Formula  Symmetry  Case  Method  Remark  Result
Cu2ZnSiS4  Pmn21  Fe substituting for Zn, 1 in 4  r²SCAN+rVV10  -  total spin moment m<sub>s</sub> of the cell 4 Bohr magnetons; largest single-site spin moment (m<sub>max</sub>) 3.283 Bohr magnetons
Li2O  Fm-3m  As substituting for O, 1 in 16  GGA-PBEsol  -  total spin moment m<sub>s</sub> of the cell 1 Bohr magnetons; largest single-site spin moment (m<sub>max</sub>) 0.335 Bohr magnetons
demicheleite-(Cl) (BiSCl)  Pnma  Mg substituting for Bi, 25% Mg  r²SCAN+rVV10  -  total spin moment m<sub>s</sub> of the cell 1 Bohr magnetons; largest single-site spin moment (m<sub>max</sub>) 0.399 Bohr magnetons
KP2BiS6  P21  neutral Bi vacancy, 40-atom cell  DFT-LDA  -  total spin moment m<sub>s</sub> of the cell 1 Bohr magnetons; largest single-site spin moment (m<sub>max</sub>) 0.411 Bohr magnetons
rhombohedral HfTeHI  R3m, #160  neutral I monovacancy (V<sub>I</sub>), 28-site supercell  DFT-LDA  doubtful  total spin moment m<sub>s</sub> of the cell 0.000 Bohr magnetons; largest single-site spin moment (m<sub>max</sub>) 0.000 Bohr magnetons
rhombohedral NaScPb<sub>2</sub>O<sub>6</sub>  R3, #146  neutral Pb monovacancy (V<sub>Pb</sub>) (site 1 of 2), 30-site supercell  r²SCAN  -  total spin moment m<sub>s</sub> of the cell 4 Bohr magnetons; largest single-site spin moment (m<sub>max</sub>) 0.999 Bohr magnetons
beta-lutetium pyrosilicate  -  Ta substitutional on Lu (Ta<sub>Lu</sub>), 12.5% Ta-doped  r²SCAN  -  total spin moment m<sub>s</sub> of the cell 2 Bohr magnetons; largest single-site spin moment (m<sub>max</sub>) 1.044 Bohr magnetons
K2CdGeO4  I-4  Ga substituting for Ge, 1 in 4  r²SCAN+rVV10  -  total spin moment m<sub>s</sub> of the cell 1 Bohr magnetons; largest single-site spin moment (m<sub>max</sub>) 0.149 Bohr magnetons
delafossite ScCuO<sub>2</sub>  R-3m, #166  Cd substitutional on Cu (Cd<sub>Cu</sub>), 1 out of 7  vdW-DF2  doubtful  total spin moment m<sub>s</sub> of the cell 0.481 Bohr magnetons; largest single-site spin moment (m<sub>max</sub>) 0.138 Bohr magnetons
CuFeBr3I  P1  Se substituting for Br (site 2 of 3), 1 in 12  r²SCAN  doubtful  total spin moment m<sub>s</sub> of the cell 1 Bohr magnetons
monoclinic SrPbTi<sub>2</sub>O<sub>6</sub>  C2/m, #12  neutral Ti on the Sr site (Ti<sub>Sr</sub>), 40-site supercell  r²SCAN  -  total spin moment m<sub>s</sub> of the cell 1.99 Bohr magnetons; largest single-site spin moment (m<sub>max</sub>) 0.520 Bohr magnetons
zinc-blende aluminum arsenide  F-43m, #216  Ir substitutional on Al (Ir<sub>Al</sub>), 1 out of 27  GGA-PBEsol  doubtful  total spin moment m<sub>s</sub> of the cell 0.248 Bohr magnetons; largest single-site spin moment (m<sub>max</sub>) 0.075 Bohr magnetons